Simulation summary

Q: What does r²SCAN give for an Ir dopant on a Nb site (Ir_Nb) in Nb2N (niobium subnitride) in #162?
A: The Bader charge of Ir is -0.75 e, the magnetic moment of Ir is 0 μB, the relaxation volume is -1.0 Å³ and the shortest Ir-N distance is 2.07 Å.

Q: What does r2SCAN on r2SCAN+rVV10 geometries give for a surface Ir atom (bonded to 9 Ir, and to O of the adsorbate; 0.1 Å above the adsorbate-free surface's top heavy atom; one of 5 alike) beside the adsorbed product of the step RuO4 → RuO3* + O* on bare Ir(111) (coverage 0.98 per nm²) (remark: the product may have lower forms)?
A: The Bader charge of Ir (ground state) is 0.19 e, the Bader charge of Ir (with the core hole, counting its charge) is 0.03 e and the range of the initial-state Ir 4f7/2 shifts over the like atoms (highest less lowest) is 0.27 eV.